Simulation summary

| formula | symmetry | case | functional | remark | result |
|---|---|---|---|---|---|
| Pt-Cu-Ga compound PtCuGa<sub>4</sub> | P4/mmm | (101) surface, t<sub>film</sub> = 10.1 Å | r2SCAN+SOC | - | E<sub>vac</sub> − E<sub>F</sub> 4.31 eV |
| WCr2 | P63/mmc | - | DFT (r2SCAN) | - | near-Fermi-level density of states (DOS, window half-width ≈ 0.4 eV) 1.217 states/eV per atom |
| CsRb4F5 | C2/m | (100) surface, 17.4 Å film | DFT (r2SCAN) | - | surface energy γ 0.49 J/m^2 |
| Lu-Pb compound LuPb<sub>2</sub> | I4/mmm | (001) surface, t<sub>film</sub> = 11.0 Å | r2SCAN+SOC | - | E<sub>vac</sub> − E<sub>F</sub> 4.49 eV |
| Rh-Ni-Zn compound RhNiZn<sub>2</sub> | Fm-3m | (110) surface, t<sub>film</sub> = 8.2 Å | DFT (r2SCAN) | - | near-Fermi-level density of states (DOS, window half-width ≈ 0.2 eV) 0.498 states/eV per atom |
| YPd<sub>2</sub>Si (yttrium palladium silicide) | P6<sub>3</sub>/mmc | - | PET-MAD-S 1.6 (machine-learned potential) | without LO-TO splitting | highest optical phonon frequency at Γ 294 cm⁻¹ |
| Ta-Ti-Ru compound TaTiRu<sub>2</sub> | P4/mmm | - | r2SCAN-L | - | calculated band gap 0.00 eV |
| Hf-Au-Al compound HfAu<sub>2</sub>Al | P6<sub>3</sub>/mmc | (10-10) surface, t<sub>film</sub> = 7.6 Å | hybrid DFT (HSE06) | - | calculated band gap 0.00 eV |
| CaRh<sub>2</sub>Ge<sub>2</sub> (calcium rhodium germanide) | P4/nmm | neutral calcium vacancy, periodic cell with 30 atoms | hybrid DFT (HSE06) | - | near-Fermi-level density of states (DOS, window half-width ≈ 0.4 eV) 0.341 states/eV per atom |
| Mg-Y-Ag compound Mg<sub>2</sub>YAg | F-43m | (110) surface, t<sub>film</sub> = 12.4 Å | SevenNet-0 (machine-learned potential) | - | surface energy γ 0.58 J/m^2 |
| ordered Sn<sub>0.5</sub>Ge<sub>0.5</sub>Se | Pmn2<sub>1</sub> | - | r2SCAN+rVV10 | - | unit-cell parameter a 3.963 Å; length of lattice vector b 11.23 Å; unit-cell parameter c 4.574 Å |
| ordered Ag<sub>3</sub>Ga<sub>0.5</sub>Al<sub>0.5</sub> | P4/mmm | - | hybrid DFT (HSE06) | - | near-Fermi-level density of states (DOS, window half-width ≈ 0.4 eV) 0.251 states/eV per atom |
| Rh-Sn compound Rh<sub>3</sub>Sn<sub>4</sub> | R-3m | (10-11) surface, t<sub>film</sub> = 3.5 Å | DFT (r2SCAN) | - | near-Fermi-level density of states (DOS, window half-width ≈ 0.2 eV) 0.739 states/eV per atom |
| ordered Ba<sub>0.5</sub>Sr<sub>0.5</sub>Al<sub>2</sub> | F-43m | - | DFT (r2SCAN) | - | unit-cell parameter a 8.391 Å |
| CeO (cerium oxide) | Fm-3m | (001) surface, t<sub>film</sub> = 14.8 Å | DFT-LDA | - | near-Fermi-level density of states (DOS, window half-width ≈ 0.2 eV) 2.364 states/eV per atom |
| La6RhSn2 | P-62m | (10-10) surface, 22.0 Å film | SOGGA | - | E<sub>vac</sub> − E<sub>F</sub> 2.45 eV |
| Y2NiZnO6 | R-3 | Al substituting for Zn, 1 in 4 | PBEsol+DMFT | - | largest paramagnetic-state d-shell local moment at long times 0.374 Bohr magnetons; largest equal-time local magnetic moment of any d shell 1.221 Bohr magnetons |
| CaScCu<sub>2</sub>Ge<sub>2</sub> (calcium scandium copper germanide) | P-3m1 | - | hybrid DFT (HSE06) | doubtful: it includes the strain energy of another functional's geometry | enthalpy of formation -0.61 eV per atom |
| Mg<sub>8</sub>PSe<sub>7</sub> | Immm | dopants on nearby sites | r2SCAN+D3(BJ) | doubtful: it includes the strain energy of another functional's geometry | E(pair) − E(isolated defects) -0.796 eV |
| rutile RuO<sub>2</sub> | - | - | hybrid DFT (HSE06) | - | near-Fermi-level density of states (DOS, window half-width ≈ 0.2 eV) 0.192 states/eV per atom |
| MgY2Te4 | C2/m | (110) surface, 12.2 Å film | HISS | - | calculated band gap 2.32 eV |
| V2MnPd8 | - | (100) film, about 13 Å thick (on the ordered crystal's own axes) | DFT (r2SCAN) | - | calculated band gap 0.00 eV |
| TeSO4 | Ima2 | (010) surface, 12.3 Å film | MACE-MPA-0 (machine-learned potential) | - | surface energy γ 0.42 J/m^2 |
| Tl<sub>3</sub>SeF | P2<sub>1</sub>/m | (010) surface, t<sub>film</sub> = 4.2 Å | hybrid DFT (HSE06) | - | calculated band gap 2.59 eV |